DFT results

Within ωB97M-V//ωB97X-D3(BJ), the gas-phase fragmentation of TeOF<sub>4</sub>⁺ to F⁺ and neutral TeOF<sub>3</sub> (remark: not checked against measurements) is found to have a dissociation energy at 0 K of 8.59 eV.

Within ωB97M-V//ωB97X-D3(BJ), the gas-phase fragmentation of AlOCl⁺ to Cl⁺ and neutral AlO (remark: not checked against measurements) is found to have a dissociation energy at 0 K of 7.51 eV.

the gas-phase dissociation Ge(OH)(dmamp)⁺ → Ge(dmamp)⁺ + OH (dmamp: 1-dimethylamino-2-methyl-2-propoxo) was studied in ωB97M-V//ωB97X-D3(BJ) (remark: not checked against measurements), where its dissociation energy at 0 K equals 2.01 eV.

the gas-phase dissociation TiCl2(OtBu)⁺ → TiCl(OtBu)⁺ + Cl was studied in ωB97M-V//ωB97X-D3(BJ) (remark: not checked against measurements), where its dissociation energy at 0 K equals 3.59 eV.